Calculated properties

CaO₇P₂Sr [C2] by DFT (r2SCAN) -> electronic permittivity 2.62, lowest optical vibration at Γ 63 cm⁻¹, highest vibration at Γ, with the longitudinal shift 1216 cm⁻¹
Sr4N2IF [R-3m] by DFT (r2SCAN) -> electronic permittivity 4.72, lowest optical vibration at Γ 44 cm⁻¹, highest vibration at Γ, with the longitudinal shift 445 cm⁻¹, mean frequency of the polar vibrations 119 cm⁻¹